Ti-Ni-Al compound TiNi6Al (space group P4/mmm) by r2SCAN → electric field gradient Vzz at Ti 0.50 ×10²¹ V/m², η of the EFG at Ti 0.00, Ti NQCC (absolute value) 3.00 MHz, highest NQR transition frequency for Ti 0.644 MHz, electric field gradient Vzz at Al -0.03 ×10²¹ V/m²
Cu2InSnSe4 (space group I-42m) by r2SCAN+rVV10 → electric field gradient Vzz at Cu -0.48 ×10²¹ V/m², η of the EFG at Cu 0.00, Cu NQCC (absolute value) 2.54 MHz, highest NQR transition frequency for Cu 1.27 MHz, electric field gradient Vzz at In -3.10 ×10²¹ V/m², η of the EFG at In 0.00
NiVAsO6 (space group P-31c) by r2SCAN+U → electric field gradient Vzz at O 7.33 ×10²¹ V/m², η of the EFG at O 0.90, O NQCC (absolute value) 4.54 MHz, highest NQR transition frequency for O 1.22 MHz
rubidium holmium scandium sulfide Rb3HoSc2S6 (space group C2/m) by r2SCAN+rVV10 → electric field gradient Vzz at Sc 0.53 ×10²¹ V/m², η of the EFG at Sc 0.10, Sc NQCC (absolute value) 2.80 MHz, highest NQR transition frequency for Sc 0.600 MHz
LaGdO2Cl2 (space group P4mm) by r2SCAN → electric field gradient Vzz at La 2.71 ×10²¹ V/m², η of the EFG at La 0.00, La NQCC (absolute value) 13.5 MHz, highest NQR transition frequency for La 2.89 MHz, electric field gradient Vzz at Gd 14.5 ×10²¹ V/m², η of the EFG at Gd 0.00
Y4NiIr2 (space group R-3m) by r2SCAN → electric field gradient Vzz at Ni -0.14 ×10²¹ V/m², η of the EFG at Ni 0.00, Ni NQCC (absolute value) 0.546 MHz, highest NQR transition frequency for Ni 0.273 MHz
hafnium zirconium titanium nitride Hf2ZrTiN4 (space group P2/m) by r2SCAN → electric field gradient Vzz at Zr 0.54 ×10²¹ V/m², η of the EFG at Zr 0.28, Zr NQCC (absolute value) 2.31 MHz, highest NQR transition frequency for Zr 0.682 MHz, electric field gradient Vzz at Ti -0.32 ×10²¹ V/m², η of the EFG at Ti 0.55
BaNi3Cu2 (space group P6/mmm) by r2SCAN → electric field gradient Vzz at Ba 9.31 ×10²¹ V/m², η of the EFG at Ba 0.00, Ba NQCC (absolute value) 53.1 MHz, highest NQR transition frequency for Ba 26.6 MHz, electric field gradient Vzz at Ni 2.61 ×10²¹ V/m², η of the EFG at Ni 0.69
MnSbO (space group P4/nmm) by r2SCAN+rVV10 → electric field gradient Vzz at Mn 6.28 ×10²¹ V/m², η of the EFG at Mn 0.00, Mn NQCC (absolute value) 50.1 MHz, highest NQR transition frequency for Mn 15.0 MHz, electric field gradient Vzz at Sb -27.1 ×10²¹ V/m², η of the EFG at Sb 0.06
RbK2PtO2 (space group Pnnm) by r2SCAN → electric field gradient Vzz at Rb 11.1 ×10²¹ V/m², η of the EFG at Rb 0.37, Rb NQCC (absolute value) 35.9 MHz, highest NQR transition frequency for Rb 18.4 MHz, electric field gradient Vzz at K 3.49 ×10²¹ V/m², η of the EFG at K 0.07
PdTiTeO6 (space group P-31c) by r2SCAN → electric field gradient Vzz at Ti 3.08 ×10²¹ V/m², η of the EFG at Ti 0.00, Ti NQCC (absolute value) 18.4 MHz, highest NQR transition frequency for Ti 3.94 MHz, electric field gradient Vzz at Te 2.77 ×10²¹ V/m², η of the EFG at Te 0.00
Y-Sc-Ni compound YSc2Ni (space group Pnma) by r2SCAN → electric field gradient Vzz at Y -4.19 ×10²¹ V/m², η of the EFG at Y 0.88, electric field gradient Vzz at Sc 2.13 ×10²¹ V/m², η of the EFG at Sc 0.45, Sc NQCC (absolute value) 11.3 MHz, highest NQR transition frequency for Sc 2.37 MHz